Calculated properties

- NaSrSb (space group F-43m, cubic): r2SCAN+rVV10 ΔHf -0.96 eV per atom